Computed values

MnPd2Pt9 in P4/mmm
functional: LDA (VWN)
remark: doubtful
total magnetic moment per atom: 0.34 Bohr magnetons per atom